Crystal & Space group & Case & Functional & Result \\
\hline
As7 Bi1 Ga8 & #216 & - & r2SCAN & magnetization M 0.00 μ_B/atom \\
Li7 O16 W5 & #1 & - & r2SCAN+U & calculated minimum direct band gap 1.70 eV \\
Na2H(BH4) & Cm & - & r2SCAN & volumetric mass density 1.19 g cm⁻³; ΔE vs. competing phases 43 meV/atom; E$_{coh}$ 2.82 eV per atom \\
In1 N1 Sr2 & #63 & - & r2SCAN & heat of formation -0.65 eV per atom \\
Al1 Cd1 Sb1 Te1 & #160 & - & GW (G₀W₀@HSE06) & calculated bandgap 2.13 eV \\
BaNi2As4 & Fddd & - & r2SCAN & calculated bandgap 0.00 eV \\
Bi1 Br1 Cu6 O8 & #225 & - & r2SCAN+U & V/N 12.4 Å³/atom \\
Li2 S4 Si1 Sr1 (100) & #121 & - & r2SCAN & E$_{surf}$ 0.50 J m-2 \\
Al2 Be1 N4 Si1 & #7 & - & HSE06 & calculated bandgap 6.42 eV \\
LaNiO2(O2) & P-1 & - & r2SCAN+U & magnetization M 0.00 μ_B/atom \\
Cr3 Sc2 Si4 & #92 & - & r2SCAN & elastic shear modulus 103 GPa; Young's modulus E 235 GPa \\
Ta3AlC2 & P63/mmc & (10-10) surface & r2SCAN & E$_{surf}$ 2.28 J m-2 \\